Simulation summary

Compound; Space group; System; Method; Remark; Result
Cu2MgSnS3Se; Cc; -; r2SCAN; doubtful: the average over energy may be far from the value at the Fermi level itself, and can even change the other way; electronic density of states near the Fermi level (within about 0.4 eV) 0.248 states/eV per atom
Ti₃VAl₂N₂; P3̄m1; 17% unlike-species pairs, P3̄m1 ordering; TASK; -; electronic density of states near the Fermi level (within about 0.4 eV) 0.453 states/eV per atom
C₄N₅S₃; P1̄; -1% strain applied along the [010] axis; HSE06+D3(BJ); -; electronic density of states near the Fermi level (within about 0.4 eV) 0.153 states/eV per atom
Mo₆Ru₇; R3̄m; cell parameters taken from Mo₆Co₇; r2SCAN; -; electronic density of states near the Fermi level (within about 0.4 eV) 0.878 states/eV per atom
LaCuSb₂O₇Cl; P4/mmm; at 12 gigapascals; MS0; doubtful: the run may have ended in a false, metastable or unconverged electronic or spin state; "electronic density of states near the Fermi level (within about 0.4 eV) 0.197 states/eV per atom; largest local magnetic moment (spin contribution) 0.000 Bohr magnetons"
MnFeCd; Pnma; -; PBEsol; -; "electronic density of states near the Fermi level (within about 0.4 eV) 0.968 states/eV per atom; spin polarisation near the Fermi level -34.39 %; G_Hill 34.04 GPa; VRH Young's modulus 91.35 GPa; largest local magnetic moment (spin contribution) 3.181 Bohr magnetons; Voigt-Reuss-Hill Poisson ratio ν_VRH 0.342"
Mn₃IrRhSe₈; Cm; at 4 gigapascals; LDA; not the ground state; "electronic density of states near the Fermi level (within about 0.4 eV) 0.708 states/eV per atom; spin polarisation near the Fermi level -0.25 %; largest local magnetic moment (spin contribution) 2.827 Bohr magnetons"
Ti₂SnMoS₈; Pmm2; -; rev-vdW-DF2; -; electronic density of states near the Fermi level (within about 0.4 eV) 0.557 states/eV per atom
HfMo₆P₄; P6̄m2; at 6 gigapascals; r2SCAN; -; electronic density of states near the Fermi level (within about 0.4 eV) 0.605 states/eV per atom
PdAg3Au3In5; P3m1; -; HSE06; -; electronic density of states near the Fermi level (within about 0.4 eV) 0.336 states/eV per atom
Pd₃Te₈; R3̄; at 4 gigapascals; SCAN; -; electronic density of states near the Fermi level (within about 0.4 eV) 0.478 states/eV per atom
Ti₂CrCoPt₂Al₂; P4mm; -; r2SCAN; doubtful; "electronic density of states near the Fermi level (within about 0.4 eV) 0.433 states/eV per atom; spin polarisation near the Fermi level 48.97 %; largest local magnetic moment (spin contribution) 1.466 Bohr magnetons"
Co₅Cu₂Ti₇; P4/mmm; -; r2SCAN; -; electronic density of states near the Fermi level (within about 0.4 eV) 1.125 states/eV per atom
Y₄SnPTe₂; Imma; 46% unlike-species pairs, C2/m ordering; HSE06; -; electronic density of states near the Fermi level (within about 0.4 eV) 0.268 states/eV per atom
NbSn₄S₈Se₂; P3m1; -; rev-vdW-DF2; -; electronic density of states near the Fermi level (within about 0.4 eV) 0.180 states/eV per atom
Ru₁₂AlSi₃; P4/mmm; cell parameters taken from Ni₁₂AlSi₃; HSE12; -; electronic density of states near the Fermi level (within about 0.4 eV) 0.678 states/eV per atom